First-principles data

At the r2SCAN+rVV10 level, C10H8O8Zn (C2/c) shows an electron effective mass mn* (density of states) of 7.7 mₑ, an effective conduction band density of states (300 K) of 5.4e+20 per cm³, an energy of the next conduction band above the lowest one of 0.00 eV, a hole mass of 2.1 mₑ, a DOS effective mass m*_DOS (holes) of 2.7 mₑ and an effective density of states for holes at T = 300 K of 1.1e+20 per cm³. At the r2SCAN level, Ti3GeO8 (C222) shows an electron effective mass mn* (density of states) of 1.8 mₑ, an effective conduction band density of states (300 K) of 6.2e+19 per cm³, an energy of the next conduction band above the lowest one of 0.38 eV, a hole mass of 3.5 mₑ, a DOS effective mass m*_DOS (holes) of 6.0 mₑ and an effective density of states for holes at T = 300 K of 3.7e+20 per cm³. According to r2SCAN, AlGaO3 (R32) has an electron effective mass mn* (density of states) of 0.34 mₑ, an effective conduction band density of states (300 K) of 5e+18 per cm³, an energy of the next conduction band above the lowest one of 3.50 eV, a hole mass of 2.7 mₑ, a DOS effective mass m*_DOS (holes) of 8.0 mₑ and an effective density of states for holes at T = 300 K of 5.7e+20 per cm³. According to r2SCAN, CuMgO2 (I41/amd) has an electron effective mass mn* (density of states) of 4.1 mₑ, an effective conduction band density of states (300 K) of 2.1e+20 per cm³, an energy of the next same-spin conduction band above the lowest conduction band of 0.00 eV, a hole mass of 4.2 mₑ, a DOS effective mass m*_DOS (holes) of 7.6 mₑ and an effective density of states for holes at T = 300 K of 5.3e+20 per cm³. According to r2SCAN, CaNaPS4 (P21/m) has an electron effective mass mn* (density of states) of 1.1 mₑ, an effective conduction band density of states (300 K) of 2.7e+19 per cm³, an energy of the next conduction band above the lowest one of 0.26 eV, a hole mass of 1.4 mₑ, a DOS effective mass m*_DOS (holes) of 2.5 mₑ and an effective density of states for holes at T = 300 K of 9.8e+19 per cm³. At the r2SCAN level, GeIn2S4 (C2/m) shows an electron effective mass mn* (density of states) of 0.58 mₑ, an effective conduction band density of states (300 K) of 1.1e+19 per cm³, an energy of the next conduction band above the lowest one of 0.94 eV, a hole mass of 0.44 mₑ, a DOS effective mass m*_DOS (holes) of 1.3 mₑ and an effective density of states for holes at T = 300 K of 3.9e+19 per cm³. According to r2SCAN+rVV10, Ba4TiAs4 (P42/nmc) has an electron effective mass mn* (density of states) of 0.99 mₑ, an effective conduction band density of states (300 K) of 2.5e+19 per cm³, an energy of the next conduction band above the lowest one of 0.05 eV, a hole mass of 0.82 mₑ, a DOS effective mass m*_DOS (holes) of 1.5 mₑ and an effective density of states for holes at T = 300 K of 4.7e+19 per cm³. At the r2SCAN level, hafnium tetrafluoride (HfF4) (P21/c) shows an electron effective mass mn* (density of states) of 2.8 mₑ, an effective conduction band density of states (300 K) of 1.2e+20 per cm³, an energy of the next conduction band above the lowest one of 0.06 eV, a hole mass of 12 mₑ, a DOS effective mass m*_DOS (holes) of 27 mₑ and an effective density of states for holes at T = 300 K of 3.5e+21 per cm³. At the r2SCAN+rVV10 level, DyK2PmSe4 (P2/m) shows an electron effective mass mn* (density of states) of 1.0 mₑ, an effective conduction band density of states (300 K) of 2.6e+19 per cm³, an energy of the next conduction band above the lowest one of 0.02 eV, a hole mass of 0.72 mₑ, a DOS effective mass m*_DOS (holes) of 1.3 mₑ and an effective density of states for holes at T = 300 K of 3.8e+19 per cm³. According to r2SCAN, LiTl2Pu3O12 (R-3m) has an electron effective mass mn* (density of states) of 3.6 mₑ, an effective conduction band density of states (300 K) of 1.7e+20 per cm³, an energy of the next same-spin conduction band above the lowest conduction band of 0.24 eV, an absolute energy difference between the majority- and minority-spin conduction band edges of 0.08 eV, a hole mass of 2.8 mₑ and a DOS effective mass m*_DOS (holes) of 1.8 mₑ. At the r2SCAN+rVV10 level, AgBr6NpTl (P-31c) shows an electron effective mass mn* (density of states) of 13 mₑ, an effective conduction band density of states (300 K) of 1.1e+21 per cm³, an energy of the next same-spin conduction band above the lowest conduction band of 0.00 eV, an absolute energy difference between the majority- and minority-spin conduction band edges of 0.64 eV, a hole mass of 1.6 mₑ and a DOS effective mass m*_DOS (holes) of 1.6 mₑ. At the r2SCAN level, CuO6Sr2Ta (Fm-3m) shows an electron effective mass mn* (density of states) of 9.1 mₑ, an effective conduction band density of states (300 K) of 6.9e+20 per cm³, an energy of the next same-spin conduction band above the lowest conduction band of 0.00 eV, a hole mass of 1.5 mₑ, a DOS effective mass m*_DOS (holes) of 5.4 mₑ and an effective density of states for holes at T = 300 K of 3.2e+20 per cm³. According to r2SCAN, cesium hexafluoroiridate(IV) (Cs2IrF6) (P-3m1) has an electron effective mass mn* (density of states) of 21 mₑ, an effective conduction band density of states (300 K) of 2.4e+21 per cm³, an energy of the next same-spin conduction band above the lowest conduction band of 2.63 eV, a hole mass of 48 mₑ, a DOS effective mass m*_DOS (holes) of 25 mₑ and an effective density of states for holes at T = 300 K of 3.1e+21 per cm³. At the r2SCAN+U level, BiCoPa2O8 (I-4) shows an electron effective mass mn* (density of states) of 25 mₑ, an effective conduction band density of states (300 K) of 3.2e+21 per cm³, an energy of the next same-spin conduction band above the lowest conduction band of 0.25 eV, a hole mass of 1.2 mₑ, a DOS effective mass m*_DOS (holes) of 3.3 mₑ and an effective density of states for holes at T = 300 K of 1.5e+20 per cm³. At the r2SCAN level, tetragonal YNbO4 (I41/a) shows an electron effective mass mn* (density of states) of 9.3 mₑ, an effective conduction band density of states (300 K) of 7.2e+20 per cm³, an energy of the next conduction band above the lowest one of 0.00 eV, a hole mass of 2.8 mₑ, a DOS effective mass m*_DOS (holes) of 5.5 mₑ and an effective density of states for holes at T = 300 K of 3.2e+20 per cm³. At the r2SCAN level, BaCu2EuF2Te2 (P4mm) shows an electron effective mass mn* (density of states) of 0.46 mₑ, an effective conduction band density of states (300 K) of 8e+18 per cm³, an energy of the next same-spin conduction band above the lowest conduction band of 0.51 eV, a DOS effective mass m*_DOS (holes) of 46 mₑ, an effective density of states for holes at T = 300 K of 7.9e+21 per cm³ and a valence-band separation Ev1 − Ev2 within the VBM spin channel of 0.00 eV. According to r2SCAN+rVV10, Na3Cr2SbTe6 (C2/m) has an electron effective mass mn* (density of states) of 0.52 mₑ, an effective conduction band density of states (300 K) of 9.4e+18 per cm³, an energy of the next same-spin conduction band above the lowest conduction band of 0.12 eV, an absolute energy difference between the majority- and minority-spin conduction band edges of 1.21 eV, a hole mass of 1.0 mₑ and a DOS effective mass m*_DOS (holes) of 1.1 mₑ. At the r2SCAN level, F5RbRu (C2/c) shows an electron effective mass mn* (density of states) of 26 mₑ, an effective conduction band density of states (300 K) of 3.3e+21 per cm³, an energy of the next same-spin conduction band above the lowest conduction band of 0.31 eV, a hole mass of 9.9 mₑ, a DOS effective mass m*_DOS (holes) of 17 mₑ and an effective density of states for holes at T = 300 K of 1.8e+21 per cm³. At the r2SCAN+rVV10 level, CH4O2N2 (P212121) shows an electron effective mass mn* (density of states) of 3.9 mₑ, an effective conduction band density of states (300 K) of 1.9e+20 per cm³, an energy of the next conduction band above the lowest one of 0.00 eV, a hole mass of 4.4 mₑ, a DOS effective mass m*_DOS (holes) of 6.5 mₑ and an effective density of states for holes at T = 300 K of 4.2e+20 per cm³. At the r2SCAN level, AcF8Rb2Tl (P2/m) shows an electron effective mass mn* (density of states) of 1.1 mₑ, an effective conduction band density of states (300 K) of 2.9e+19 per cm³, an energy of the next conduction band above the lowest one of 3.48 eV, a hole mass of 14 mₑ, a DOS effective mass m*_DOS (holes) of 13 mₑ and an effective density of states for holes at T = 300 K of 1.2e+21 per cm³. At the r2SCAN+rVV10 level, C15H10F3NO2 (P21) shows an electron effective mass mn* (density of states) of 8.5 mₑ, an effective conduction band density of states (300 K) of 6.2e+20 per cm³, an energy of the next conduction band above the lowest one of 0.00 eV, a hole mass of 2.7 mₑ, a DOS effective mass m*_DOS (holes) of 3.8 mₑ and an effective density of states for holes at T = 300 K of 1.8e+20 per cm³. At the r2SCAN level, Be2CaN2 (I4/mcm) shows an electron effective mass mn* (density of states) of 0.91 mₑ, an effective conduction band density of states (300 K) of 2.2e+19 per cm³, an energy of the next conduction band above the lowest one of 1.91 eV, a hole mass of 2.5 mₑ, a DOS effective mass m*_DOS (holes) of 4.7 mₑ and an effective density of states for holes at T = 300 K of 2.6e+20 per cm³. According to r2SCAN, O6SbTlU (Imma) has an electron effective mass mn* (density of states) of 16 mₑ, an effective conduction band density of states (300 K) of 1.6e+21 per cm³, an energy of the next conduction band above the lowest one of 0.00 eV, a hole mass of 2.3 mₑ, a DOS effective mass m*_DOS (holes) of 4.7 mₑ and an effective density of states for holes at T = 300 K of 2.5e+20 per cm³. According to r2SCAN+rVV10, AuCl6HRb2 (I4/mmm) has an electron effective mass mn* (density of states) of 4.2 mₑ, an effective conduction band density of states (300 K) of 2.2e+20 per cm³, an energy of the next conduction band above the lowest one of 4.11 eV, a hole mass of 1.0 mₑ, a DOS effective mass m*_DOS (holes) of 6.1 mₑ and an effective density of states for holes at T = 300 K of 3.7e+20 per cm³.